Formula & Symmetry & Theory & Calculated direct band gap [eV] \\
\hline
barium lanthanum tantalum oxide Ba$_2$LaTaO$_6$ & C2/m, No. 12 & GW (G₀W₀@PBE) & 5.122 \\